Computed values

Substitutional O on the N site (O_N) (site 2 of 4) in Ta3Nb4C3N4 (space group P3m1) (25% O-doped) was studied in r2SCAN-L, where its electronic density of states near the Fermi level (within about 0.4 eV) equals 0.373 states/eV per atom.
BaZnBiSb (space group C2/m) was studied in r2SCAN meta-GGA, where its electronic density of states near the Fermi level (within about 0.4 eV) equals 0.194 states/eV per atom.
Within r2SCAN meta-GGA, Ta3Nb4N7 (space group Amm2) is found to have an electronic density of states near the Fermi level (within about 0.4 eV) of 0.086 states/eV per atom.
La8P3Se5 (space group R-3m) was studied in DFT (PBEsol), where its electronic density of states near the Fermi level (within about 0.4 eV) equals 0.432 states/eV per atom.
Within r2SCAN+SOC, V10Mo (space group C2/m) is found to have an electronic density of states near the Fermi level (within about 0.4 eV) of 1.442 states/eV per atom.
A neutral missing Sr atom (v_Sr) (14-fold site) in Ba2Sr3In5Sn (space group P-6m2) (33-atom simulation cell) was studied in N12, where its electronic density of states near the Fermi level (within about 0.4 eV) equals 0.495 states/eV per atom.
Within HISS, a neutral interstitial Xe atom (Xe_i) in Yb4Bi3 (space group I-43d) (28-atom simulation cell) is found to have an electronic density of states near the Fermi level (within about 0.4 eV) of 0.429 states/eV per atom.
A neutral missing Au atom (v_Au) in Zr2PdAu (space group P4/mmm) (32-atom simulation cell) was studied in MVS, where its electronic density of states near the Fermi level (within about 0.4 eV) equals 1.017 states/eV per atom.
Mg4Zr5 (space group I4/mmm) was studied in r2SCAN+rVV10+SOC, where its electronic density of states near the Fermi level (within about 0.4 eV) equals 0.974 states/eV per atom.
Substitutional Cd on the Al site (Cd_Al) (site 2 of 4) in Mo3Al8 (space group C2/m) (sublattice concentration 1/24) was studied in DFT (PBEsol), where its electronic density of states near the Fermi level (within about 0.4 eV) equals 0.306 states/eV per atom.
Substitutional vanadium on the Sc site (site 3 of 3) in Sc5O2 (space group P-1) (sublattice concentration 1/20) was studied in HSE06 hybrid DFT, where its electronic density of states near the Fermi level (within about 0.4 eV) equals 0.581 states/eV per atom.
Substitutional N on the B site (N_B) (next to 1 B and 2 C) in YB2C (space group Pbam) (sublattice concentration 1/16) was studied in DFT (PBEsol), where its electronic density of states near the Fermi level (within about 0.4 eV) equals 0.219 states/eV per atom.